{"formula": "L10 VRh", "case": "(101) slab, slab thickness = 4.3 Å", "xc": "r²SCAN+rVV10", "remark": "doubtful: it includes the strain energy of another functional's geometry", "E_surf [J/m2]": 2.64}
{"formula": "SiO2", "sg": "Ibam", "case": "Cd substituting for Si (site 2 of 2), 8.33% Cd", "xc": "LDA", "net spin magnetisation per cell [μ_B]": 2, "highest spin magnetic moment among all atomic sites [μ_B]": 0.336}
{"formula": "ordered Hf0.5Zr0.5PdCuAl", "sg": "P-4m2, no. 115", "case": "substitutional gallium impurity at the aluminum site (site 1 of 2), 1 of 8 replaced", "xc": "r²SCAN+SOC", "N(E) within ~0.4 eV of E_F [states/eV per atom]": 0.387}
{"formula": "LiCa2NSe", "sg": "P4/mmm, no. 123", "case": "neutral nitrogen vacancy, relative to the pure elements, supercell of 40 atoms", "xc": "HSE06", "remark": "doubtful: it includes the strain energy of another functional's geometry", "defect formation energy [eV]": 3.45}
{"formula": "ordered Cs0.75Rb0.25Br", "sg": "Im-3m, no. 229", "case": "substitutional selenium impurity at the bromine site, 1 of 16 replaced", "xc": "GGA-PBEsol", "net spin magnetisation per cell [μ_B]": 1, "highest spin magnetic moment among all atomic sites [μ_B]": 0.471}
{"formula": "SnPtGe", "sg": "F-43m, no. 216", "case": "(110) slab, slab thickness = 4.4 Å", "xc": "GGA-PBEsol", "work function φ [eV]": 4.53}
{"formula": "Ag3NO3Se", "sg": "R3c, no. 161", "case": "substitutional antimony impurity at the silver site, 1 of 12 replaced", "xc": "HSE06", "substitutional energy [eV]": 0.84}
{"formula": "Ti2NiAl3", "case": "film, in (10-10) orientation,, ca. 9 Å thick, in the ordered crystal's own setting, outermost Al sites occupied by Pt", "xc": "HSE06", "remark": "doubtful", "magnetic moment per atom [μ_B/atom]": 0.40}
{"formula": "MnPt6Ni5", "sg": "P2/m, no. 10", "case": "(001) slab, slab thickness = 6.5 Å", "xc": "HSE06", "computed band gap [eV]": 0.00}
{"formula": "La5Ga2", "sg": "C2/c, no. 15", "case": "(001) slab, slab thickness = 8.7 Å", "xc": "GGA-PBEsol", "shortest interatomic contact [Å]": 2.922}
{"formula": "Zr4CoGa", "sg": "P4/mcc, no. 124", "xc": "HSE03", "N(E) within ~0.4 eV of E_F [states/eV per atom]": 1.063}
{"formula": "YNiAu", "sg": "P21/c, no. 14", "xc": "HSE06", "remark": "doubtful: it includes the strain energy of another functional's geometry", "heat of formation [eV atom⁻¹]": -0.60}